Computed values

Task: estimate the PBEsol on HSE06 geometries result for boron incorporated on the silicon sublattice adjacent to carbon incorporated on the nitrogen sublattice in β-Si3N4 (charge +1, spin 1/2, on the N site with 3 Si at a mean 1.73 Å, about C1 symmetry, nucleus: Si with 4 N at 1.70 to 1.90 Å, 2.71 Å from the atom with the most spin) (remark: the isotropic part lacks core polarization).
Answer: A_iso(²⁹Si) -10.8 MHz and ²⁹Si anisotropic HFCC A_aniso (A∥ = A_iso + 2A_aniso) -0.59 MHz